At the r2SCAN meta-GGA level, an extra N atom in amorphous W64B20N16 (in one cell, at the highest saddle of the easiest endless path, with nearby atoms B 1.41, W 2.02, W 2.06 Å away) (remark: a learned potential made the glass) shows a ν_imag of N, frozen host, lowest of three modes of 99 1/cm, a middle of the three N normal-mode frequencies in a rigid host of 430 1/cm and a nitrogen vibrational wavenumber in the fixed host (highest of three modes) of 828 1/cm.